When a (010) slab of tungstic oxide (Pbcm) is calculated with r2SCAN, the surface formation energy is 1.13 J/m².